Calculated properties

PuGeOSe2 (P21/m) by r2SCAN => density of states at the Fermi energy including spin-orbit interaction 0.75 per eV per atom